First-principles data

- Al(CH<sub>3</sub>CH(CH<sub>2</sub>)CH<sub>3</sub>)2* + NiCl<sub>2</sub>* → Al(CH<sub>3</sub>CH(CH<sub>2</sub>)CH<sub>3</sub>)2Cl* + NiCl* on the Al-terminated Ni<sub>2</sub>Al<sub>3</sub>(10-11) surface: rev-vdW-DF2 (remark: a lower path, on which other bonds change too, may exist) Ni-Cl distance in the transition state (breaking bond) 2.57 Å, Al-Cl distance in the transition state (forming bond) 3.30 Å, magnitude of the transition state's imaginary frequency (rigid slab) 62 cm-1, zero-point correction to the forward barrier 0.02 eV
- the reaction NiCl2* → NiCl* + Cl* on Al/Ni-terminated NiAl(110) precovered with 7.5 CH3 per nm², 0.94 nm² cell: rev-vdW-DF2 (remark: the layer has a lower arrangement that the search missed; the saddle has no imaginary mode on a rigid slab; the layer rearranges into a higher form than its reference, and a lower one may exist; the barrier may be too low, as DFT didn't follow the whole path) Ni-Cl distance in the transition state (breaking bond) 2.86 Å, net Bader charge on the adsorbate in the transition state -1.51 e, zero-point correction to the forward barrier -0.02 eV